Simulation summary

| Crystal | Case | Functional | Remark | Result |
|---|---|---|---|---|
| α-quartz SiO2(10-10) with 7.6 vicinal silanols per nm² | etch step (*O)3SiF + Cl2(g) → (*O)2SiClF + *OCl (Cl2 breaking the Si-O back bond), 1.31 nm² surface cell | transition-state theory on rev-vdW-DF2//r2SCAN+rVV10 | r2SCAN+rVV10 missed its lab check on barriers; a lower path may exist; the reference surface relaxed to a lower form | log10 of the rate of crossing the barrier in s⁻¹ (from the gas at 1 Torr, per free site, 25 °C) -53.0; log10 of the rate of crossing the barrier in s⁻¹ (from the gas at 1 Torr, per free site, 250 °C) -29.2; log10 of the rate of crossing the barrier in s⁻¹ (from the gas at 1 Torr, per free site, 600 °C) -16.3; log10 of the rate constant of crossing the barrier in s⁻¹ (from the adsorbed state, 25 °C) -48.3; log10 of the rate constant of crossing the barrier in s⁻¹ (from the adsorbed state, 250 °C) -22.4; log10 of the rate constant of crossing the barrier in s⁻¹ (from the adsorbed state, 600 °C) -8.6 |
| (100)-oriented germanium (2×1 surface, 1 OH + 1 H on each dimer, all OH on one side of the dimer row) | etch step (*Ge)2(*GeH)Ge(OH) + HCl(g) → (*Ge)(*GeH)GeCl(OH) + *GeH (HCl breaking the Ge-Ge back bond), Ge with initial-state bonds to O at 1.80 Å and to Ge at 2.44, 2.45 and 2.52 Å, 2.45 Å bond cleaving, in a 1.28 nm² cell | transition-state theory on r2SCAN+rVV10 | this method missed its lab check on barriers; a higher saddle may lie on the way; a lower path may exist; the saddle covers only a later part of the step | log10 of the rate of crossing the barrier in s⁻¹ (from the gas at 1 Torr, per free site, 250 °C) -10.2; log10 of the rate of crossing the barrier in s⁻¹ (from the gas at 1 Torr, per free site, 600 °C) -4.8 |